First-principles data

Compound	Space group	Theory	Result
Ta3V(PO4)6	P1	r2SCAN+U	Ta 5d orbital occupancy per atom 2.3; centroid of the occupied Ta 5d PDOS (E_VBM = 0) -6.70 eV; V 3d orbital occupancy per atom 3.0; centroid of the occupied V 3d PDOS (E_VBM = 0) -2.25 eV; P 3p orbital occupancy per atom 1.0; centroid of the occupied P 3p PDOS (E_VBM = 0) -7.16 eV
ilmenite-type CuVO3	R-3	DFT-r2SCAN	V quadrupolar coupling magnitude 4.75 MHz; position of the highest-frequency peak in the vanadium NQR spectrum 1.02 MHz; principal EFG component V_zz at the O site -2.93 ×10²¹ V/m²; asymmetry parameter of the electric field gradient at O 0.78; O quadrupolar coupling magnitude 1.81 MHz; position of the highest-frequency peak in the oxygen NQR spectrum 0.497 MHz
Hf2Te3	C2/m	r2SCAN+rVV10	theoretical band gap with SOC 0.00 eV
Mn2Co	C2/m	DFT-r2SCAN	average Mn Bader charge 0.23 e; average Co Bader charge -0.46 e
Mo2Al8Si	C2/m	DFT-r2SCAN	C_abs/V of a small sphere in water (400–700 nm) 7.7 μm²/μm³; C_abs/V of a small sphere in water (700–1350 nm) 4.1 μm²/μm³
Sr2ScAu3Sn4	P-4m2	DFT-r2SCAN	Sc 3d orbital occupancy per atom 1.8; Sc 3d-band center vs. E_F (occupied states) -1.46 eV; Au 5d orbital occupancy per atom 9.7; Au 5d-band center vs. E_F (occupied states) -4.85 eV; Sn 5s orbital occupancy per atom 1.6; Sn 5s-band center vs. E_F (occupied states) -7.29 eV
CaCu9Ag2	R-3m	DFT-r2SCAN	⟨V_Bader⟩(Ca) 12.6 Å^3; ⟨V_Bader⟩(Cu) 13.3 Å^3; ⟨V_Bader⟩(Ag) 17.8 Å^3
ScMg5	Cmmm	DFT-r2SCAN	reflectivity at 450 nm 67 %; reflectivity at 550 nm 71 %; reflectivity at 633 nm 70 %; reflectivity at 650 nm 70 %